Calculated properties

crystal	space group	case	method	remark	largest spin moment on one atom [μB]
calcite-type GaBO₃	R3̄c	substitutional Mg on the Ga site (Mg_Ga), 1 in 8	PBEsol	-	0.051
MgNiO₂(112̄0)	R3̄m	8.9 Å film	PBE	-	1.553
CrFeO3	R32	-	SCAN	-	3.979
Sn₂FeTaO₆	Fm3̄m	-	r2SCAN	not the ground state	4.144
calcite LuBO3	R-3c	Ge substituting for B, 1 in 6	PBE	doubtful	0.337
ordered AlP₀.₇₅As₀.₂₅	P4̄m2	neutral As vacancy (V_As), under +1.5% of biaxial strain in the (001) plane, 32-atom cell	PBEsol	-	0.053
InFe₃O₄Cl₄	-	sheet	HSE03	not the ground state	3.991
NiWO4	P2/c	(001) surface, 9.9 Å film	LAK	-	1.705
GaS	-	neutral Ga vacancy (V_Ga) in a sheet, 36-atom cell	PBE	-	0.140
pyrochroite H₂MnO₂	P3̄m1	sheet, 2 layers	rev-vdW-DF2	not the ground state	4.494
H₄FeO₂Cl₂	C2/m	-	PBEsol+U	-	3.732
MnGa2S4	I-4	-	PBE	-	4.117